Compound & Space group & System & Functional & Remark & Result \\
\hline
AgOF(010) surface & C2/m & t$_{film}$ = 4.8 Å & HISS & doubtful: the cells may be in different spin or electronic states, so their differences needn't come from the stated change & ionisation energy 6.87 eV \\
Pd$_{2}$AgCu$_{5}$ & I4/mmm & neutral missing Ag atom, 32-atom supercell, elemental reference states & AM05 & doubtful: it includes the strain energy of another functional's geometry & ΔE$_{f}$ 1.56 eV \\